Formula & Space group & System & experimental value & Theory & Result \\
\hline
(11-20)-oriented ordered In$_{0.25}$Al$_{0.75}$N surface & P3m1 & t$_{film}$ = 4.8 Å & - & GGA-PBEsol & EA 4.1 eV \\
(11-20)-oriented TaNbC surface & P3m1 & t$_{film}$ = 7.8 Å & - & GGA-PBEsol & E$_{vac}$ − E$_F$ 3.6 eV \\
Ni3Cu & I4/mmm & - & - & GGA-PBE & net magnetic moment μ 0.4 μB/atom \\
vysotskite (PdS) & P42/m & As substituting for S, 1 in 16 & - & GGA-PBEsol & lattice constant a 6.403 Å; cell parameter along the c axis 6.630 Å; mean dopant-site bond length (CN = 4) 2.407 Å; relative change in volume per atom 0.795 % \\
W3MoS2Se6 & P3m1 & As substituting for Se (site 3 of 6), 4.17% As & - & PBE+D3(BJ) & lattice constant a 3.250 Å; cell parameter along the c axis 25.09 Å; mean dopant-site bond length (CN = 3) 2.536 Å; relative change in volume per atom -0.344 % \\
WMoSTe3 & Pmn21 & - & - & PBE+D3(BJ) & mass per unit volume 8.471 g/cm³; average nearest-neighbor distance 2.616 Å; lattice constant a 3.405 Å; b-axis length 13.62 Å; cell parameter along the c axis 5.872 Å; mean Te–neighbor distance (3 nearest neighbors) 2.716 Å \\
ScTi$_3$N$_4$ & Pm-3m & - & - & GGA-PBEsol & E$_f$ -2.0 eV/atom \\
(11-20)-oriented hcp Pt surface & P6$_3$/mmc & t$_{film}$ = 8.3 Å & Pt (Fm-3m): mean surface energy = 2.28 J/m² (at the melting point) & GGA-PBE & γ$_{surf}$ 1.8 J/m^2 \\
2H-SnS2 & P-3m1 & sheet, 4 layers & bulk SnS2 (CdI2 type (C6), P-3m1): smallest direct gap = 2.88 eV (direct transition, optical absorption) & PBE+D3(BJ) & theoretical smallest direct gap 1.683 eV \\
HfO$_2$ & P4$_2$/nmc & neutral hafnium vacancy (V$_\text{Hf}$), 24-atom host supercell, Hf-rich regime & - & GGA-PBEsol & formation enthalpy 16.7 eV \\
ZrSnSe$_4$ & P2/m & sheet, layer number N = 1 & - & DFT-LDA & DOS within ~0.2 eV of E$_F$ 0.230 states/eV per atom \\
(100)-oriented Fe$_3$Co$_2$Ni surface & Cmmm & t$_{film}$ = 5.7 Å & - & GGA-PBEsol & E$_{vac}$ − E$_F$ 4.9 eV \\